gallium mononitride, Ga on the N site, charge +3, spin 1/2, about Cs symmetry, nucleus: Ga with 2 N at 2.13 Å and 3 Ga at 2.38 to 2.39 Å, part of the defect and with the most spin by HSE06 (remark: this charge is never the stable one; the isotropic part lacks core polarization) → ⁶⁹Ga A-tensor eigenvalue of least magnitude 301 MHz, gallium-69 hyperfine parameter along the principal axis of second-strongest coupling 302 MHz, largest-magnitude principal value of the ⁶⁹Ga hyperfine tensor 678 MHz
beta-Ga2O3 (C2/m), Ge on Ga's site next to a vacancy of Ga, charge 0, spin 1, on the Ga site with 4 O at a mean 1.84 Å and the Ga site with 4 O at a mean 1.84 Å, about C2h symmetry, nucleus: Ga with 4 O at 1.83 to 1.88 Å, 3.25 Å from the atom with the most spin, mean of 4 alike by HSE06 (remark: the isotropic part lacks core polarization) → ⁶⁹Ga A-tensor eigenvalue of least magnitude -1.15 MHz, gallium-69 hyperfine parameter along the principal axis of second-strongest coupling -1.72 MHz, largest-magnitude principal value of the ⁶⁹Ga hyperfine tensor -1.79 MHz